DFT results

At the band alignment (HSE06, as a correction to r²SCAN+rVV10) level, the (310) surface of CuMgInTe3 [C2221] (against: Si) shows a HSE06 conduction band offset at the most stable surface relative to Si of 0.40 eV, a HSE06 valence band offset Ev(Si) − Ev(material) for the most stable surface of -0.04 eV and a min(CBO, VBO) vs. Si (HSE06) of -0.04 eV.